Calculated properties

AM05 gives H$_{4}$CoO$_{2}$BrCl (space group Cm) (collinear AFM, moments changing sign from one (110) plane to the next) (remark: doubtful: the gap is so narrow that the bands may be crossed or inverted) a calculated E$_{g}$ (direct) of 0.084 eV.
DFT-PBE predicts that Ti$_{3}$SiO$_{8}$ (space group Cmmm) (remark: doubtful) has a calculated E$_{g}$ (direct) of 1.550 eV.
DFT-r2SCAN gives FeMg$_{3}$S$_{8}$ (space group R$\bar{3}$) ((11$\bar{2}$0) in-plane biaxial strain of -3%) a calculated E$_{g}$ (direct) of 1.366 eV.
HSE03 predicts that ScGe$_{2}$SbTe$_{5}$ (space group P3m1) has a calculated E$_{g}$ (direct) of 0.588 eV.